Computed values

Formula, Symmetry, System, Theory, E_f [eV]
TaHf₄VC₆, P1, "neutral hafnium-site vacancy (site 2 of 4), 36 atoms per supercell, pure elements as reference", PBEsol, 7.6